First-principles data

compound	space group	theory	bulk modulus K [GPa]
Mg2AsP3	C2	PBEsol	45